Calculated properties

DFT (LDA) run on lonsdaleite Ge, (10-10) facet, 10.4-Å-thick slab passivated with hydrogen (remark: doubtful: it includes the strain energy of another functional's geometry) finished: surface energy γ relative to the bulk crystal and gas-phase H2 = 0.284 J/m2
DFT-PBE run on ordered Si0.5Ge0.5 (#25), (010) facet, 5.9-Å-thick slab passivated with hydrogen finished: surface energy γ relative to the bulk crystal and gas-phase H2 = 0.224 J/m2
DFT-PBE run on Si (#206), (001) facet, 13.3-Å-thick slab passivated with hydrogen finished: surface energy γ relative to the bulk crystal and gas-phase H2 = 0.073 J/m2
DFT-PBEsol run on 4H-SiC, (10-10) facet, 5.3-Å-thick slab passivated with hydrogen finished: surface energy γ relative to the bulk crystal and gas-phase H2 = -0.030 J/m2